Simulation summary

γ-TiAl was studied in r2SCAN meta-GGA, where its mean atomic volume equals 16.1 Å^3/atom. Within DFT (PBEsol), ordered SnSe0.5Te0.5 [Cm] (-1.5% uniaxial strain parallel to [001]) is found to have a calculated energy gap of 0.00 eV.